First-principles data

DFT (LDA) run on hcp Ru in P63/mmc, -1.2% biaxial strain in the (11-20) plane finished: density of electronic states g(E) within roughly 0.2 eV on either side of the Fermi level = 0.750 states/eV per atom, avg. Fermi velocity v_F = 6.880 10⁵ m/s, strain energy = 9.568 meV atom⁻¹, average in-plane normal stress (+ tensile, − compressive) = -9.825 GPa
HSE06@PBE run on ZnBa₂N₂ in I4/mmm finished: calculated E_g (direct) = 1.262 eV